Calculated properties

## CrCoS2Br2, isolated sheet
r2SCAN results
magnetic moment: 0.50 μB/atom

## MnPdSi (P-62m)
PBE results
magnetic moment: 1.01 μB/atom

## Cr2SbTe (P-6m2), (11-20) surface plane, 4.0-Å-thick slab
PBEsol results
magnetic moment: 1.64 μB/atom

## LiAgReI6 (R3), isolated sheet, 1L
HSE06@PBE results
magnetic moment: 0.33 μB/atom

## HoN (Fm-3m)
PBEsol results
remark: not the ground state
magnetic moment: 2.00 μB/atom
experiment: saturation moment per atom 4.6 μB (0 K)

## NiCu, (100) slab, film thickness ~8 Å, {111}-oriented with respect to the parent cubic axes
PBEsol results
magnetic moment: 0.13 μB/atom

## Ti3CrN4 (C2/m), (010) surface plane, 7.4-Å-thick slab
PBEsol results
magnetic moment: 0.19 μB/atom

## RhCo2 (P-3m1), (10-10) surface, 4.5 Å film
PBE results
magnetic moment: 1.50 μB/atom

## Cu3RhCo2Al6 (Cmmm)
LAK results
remark: doubtful
magnetic moment: 0.17 μB/atom

## FeNiB2 (Amm2), (010) surface plane, 7.1-Å-thick slab
PBEsol results
magnetic moment: 0.30 μB/atom

## CoAg (R-3m), (11-20) surface, 8.1 Å film
PBE results
magnetic moment: 0.86 μB/atom

## Fe2PtNi9 (P-3m1)
r2SCAN results
magnetic moment: 1.10 μB/atom

## TiCo (Pm-3m), (110) surface, 8.3 Å film
PBEsol results
remark: doubtful
magnetic moment: 0.00 μB/atom

## manganese selenophosphate (MnPSe3) (C2/m)
rVV10 results
remark: not the ground state
magnetic moment: 0.96 μB/atom

## CoCu (P-6m2), (11-20) surface plane, 7.4-Å-thick slab
PBE results
magnetic moment: 0.82 μB/atom

## spinel iron(II) orthogermanate
PBE results
magnetic moment: 1.14 μB/atom

## PdIr3Co12 (P-6m2)
PBEsol results
magnetic moment: 1.25 μB/atom

## monostrontium ruthenate (SrRuO3) (I4/mcm)
r2SCAN results
magnetic moment: 0.40 μB/atom
experiment: SrRuO3 (orthorhombic perovskite, Pnma): saturation moment per atom 0.28 μB

## LuFeAlO4 (Cm)
AM05 results
magnetic moment: 0.57 μB/atom

## VSnSe4 (P2/m), isolated sheet, 1L
PBE+D3(BJ) results
magnetic moment: 0.14 μB/atom

## RuCo2 (P-3m1), (0001) surface plane, 18.3-Å-thick slab
PBEsol results
remark: not the ground state; doubtful
magnetic moment: 0.95 μB/atom

## IrCo (R-3m), (11-20) surface, 7.8 Å film
LDA results
remark: doubtful
magnetic moment: 0.66 μB/atom

## B20 manganese silicide (P213), (001) surface plane, 4.5-Å-thick slab
LDA results
magnetic moment: 1.00 μB/atom

## MnZn3 (P63/mmc), (0001) surface plane, 8.7-Å-thick slab
PBE results
magnetic moment: 0.90 μB/atom